DFT (LDA) gives 2D GeS (monolayer, SnS prototype) (at +2% strain along the armchair axis with the other axis held, in a form with the cell's two metals shifted opposite ways, on the polar form's lattice) (remark: not checked against measurements) an E − E_polar of 112.37 meV per 4-atom cell.

HSE06-D3(BJ)//r2SCAN+rVV10 predicts that the reaction GaCH3(g) → GaCH3* (adsorption of a growth species) on clean Si(001)-2×1, with its top layer of As (2.36 nm² supercell) (remark: not checked against measurements; a bond of the slab itself opens) has an adsorption energy (negative if bound) of -2.37 eV.

ωB97X-D3(BJ) gives gaseous IrO (name: iridium monoxide) (remark: a ground state's spin is unsure) an Ir-O internuclear distance of 1.689 angstrom.

LAK on r2SCAN geometries predicts that an In atom (bonded to 6 O; 2.68 Å from the defect) at interstitial H (charge +1; as a hydroxyl; nearest metals In at 2.6 Å, In at 2.7 Å, In at 2.7 Å, Zn at 2.7 Å and Zn at 3.6 Å) in low-density a-InGaZnO4 (ρ = 5.24 g/cm³) (remark: such values missed their lab check, which had only other elements; a learned potential made the glass) has an indium-115 quadrupolar coupling C_Q of -48 MHz.

r2SCAN+rVV10 gives Al0.83Sc0.17N (wurtzite), Y content 16.7% of cation sites (unstressed, disorder represented by a single Al32Sc8Y8N48 quasirandom cell) a longitudinal sound velocity v33^D of 8.45 km s⁻¹.

rev-vdW-DF2 gives Mo((CH3)3CN)2(N(CH3)2)2 adsorbed on Mo(321) (remark: this method missed its lab check; some starts fell apart, so it may be short-lived) a binding energy to the surface (negative if bound) of -4.61 eV and an energy of formation from Mo(s), CH4(g), NH3(g) and H2(g) of 5.91 eV.

PBE0-D3(BJ) gives the gas-phase reaction GeCl4(NH3) → GeCl4 + NH3 (remark: not checked against measurements) a bond dissociation enthalpy (BDE) at 298 K of 18.0 kJ mol⁻¹ and a reaction entropy change at 298 K, 1 bar of 137 J/(mol K).

CCSD(T)//ωB97X-D3(BJ) predicts that the gas-phase dissociative electron attachment e⁻ + ReO3Br → ReO3⁻ + Br (remark: not checked against measurements; some of this molecule's thresholds have a large triples correction) has a thermochemical reaction threshold ΔE(0 K) of 0.06 eV.

DFT-HSE06 gives oxygen vacancy in amorphous indium–gallium–zinc oxide (In:Ga:Zn atomic ratio 1:4:1) (averaged over sites) (remark: a learned potential made the glass; not checked against measurements) a lowest one-hop vacancy diffusion barrier, q = +2 of 0.75 eV.

B3LYP-D4/C-PCM predicts that the aqueous cleavage of the Si-O bond of Si(OH)F2-OH by OH⁻ (associative pathway, 3 additional explicit waters, etchant concentration 1 mol/L) (remark: this method missed its lab check) has a rise in G at 25 °C evaluated between the same two points as the ωB97M-V barrier of 64.4 kJ mol⁻¹.

ωB97M-V//ωB97X-D3(BJ) predicts that gaseous Ta(NtBu)(NH2) (name: amido(tert-butylimido)tantalum) has a Ta 6s weight in the hole orbital created by vertical ionization of 57 %, a Ta 5d weight in the hole orbital created by vertical ionization of 33 %, a residual weight of the vertically ionized orbital after projecting out the occupied free-atom shells of 6 % and a r.m.s. radius of the orbital that loses an electron on vertical ionisation of 1.8 angstrom.

CCSD(T)//PBE0-D3(BJ) predicts that the gas-phase reaction TiCp(OH)3 → TiCp(OH)2 + OH (remark: not checked against measurements) has a bond dissociation enthalpy (BDE) at 298 K of 396.9 kJ mol⁻¹.

RPBE ΔSCF on r2SCAN+rVV10 geometries gives a surface Ti atom (bonded to 3 O, and to O and N of the adsorbate; 0.8 Å above the adsorbate-free surface's top heavy atom) beside intact adsorbed NO on TiN(111) with a complete O monolayer at the would-be N positions and 1/3 ML of H bound to O (adsorbed at a surface density of 1.08 × 10¹⁴ per cm²) (remark: its lab check passed, but had no case like this; an idealized termination; a bond of the surface opens) a ΔBE(Ti 2p3/2) vs. the substrate peak of 1.17 eV.

DFT-HSE06 predicts that a hafnium vacancy defect (Vac_Hf) in hafnon (hafnium orthosilicate) (net spin moment: 0 μB for charge -2, 1 μB for charge -3) (remark: one charge is never the lowest (negative U)) has a ΔQ (-2/-3) of 6.16 amu^½ Å and a max. atomic displacement, -2/-3 of 0.85 angstrom.

HSE06 on r2SCAN geometries predicts that an H atom (of a hydroxyl; nearest O at 0.976 and 1.83 Å; its O has Zn at 1.96 Å (which has 4 O), Zn at 2.03 Å (4 O), In at 2.46 Å (4 O)) at interstitial H (charge -1; as a hydroxyl; nearest metals Zn at 2.3 Å, Zn at 2.4 Å, Zn at 2.4 Å, Zn at 2.5 Å and In at 2.8 Å) in amorphous oxide of In and Zn in the atomic ratio 1:5 (remark: such values missed their lab check, which had only other elements; a learned potential made the glass; it may ionize in a larger cell; metals trap two of the electrons, and in HSE06 such forms are almost never as stable as charge +1) has a quadrupolar coupling C_Q(²H) of 0.259 MHz and an asymmetry parameter η of the electric field gradient tensor of 0.07.

RPBE predicts that rhenium incorporated on the molybdenum sublattice (Re_Mo) in alpha-molybdenum disilicide (remark: not checked against measurements) has a defect relaxation volume of -1.5 Å3, a formation energy sensitivity to equibiaxial tensile strain in the (001) plane, ∂E_form/∂ε of -3 meV/% and a ∂E_form/∂ε for [100] uniaxial loading with free lateral relaxation, tensile strain positive of -1 meV/%.